Calculated properties

Task: estimate the r2SCAN result for RbBeCmF6 (P2_1/m, monoclinic).
Answer: F 2p orbital occupancy per atom 5.6 and VBM-referenced center of mass of the occupied F 2p partial DOS -3.42 eV

Task: estimate the r2SCAN result for Sr3PdZn2 (Pnma).
Answer: Pd 4d orbital occupancy per atom 9.7, barycentre of the filled part of the Pd 4d band referenced to the Fermi energy -3.04 eV, Zn 3d orbital occupancy per atom 10 and barycentre of the filled part of the Zn 3d band referenced to the Fermi energy -7.37 eV

Q: What does r2SCAN give for CaAl2SiO6 (P2_1/c, monoclinic)?
A: The Al 3p orbital occupancy per atom is 0.7, the VBM-referenced center of mass of the occupied Al 3p partial DOS is -3.68 eV, the Si 3p orbital occupancy per atom is 0.9, the VBM-referenced center of mass of the occupied Si 3p partial DOS is -5.44 eV, the O 2p orbital occupancy per atom is 5.2 and the VBM-referenced center of mass of the occupied O 2p partial DOS is -2.85 eV.

Task: estimate the r²SCAN+rVV10 result for Ge(SO4)2·2H2O (P2_1/c, monoclinic).
Answer: Ge 4s orbital occupancy per atom 0.6, VBM-referenced center of mass of the occupied Ge 4s partial DOS -10.10 eV, Ge 4p orbital occupancy per atom 1.1, VBM-referenced center of mass of the occupied Ge 4p partial DOS -7.03 eV, H 1s orbital occupancy per atom 0.4 and VBM-referenced center of mass of the occupied H 1s partial DOS -7.52 eV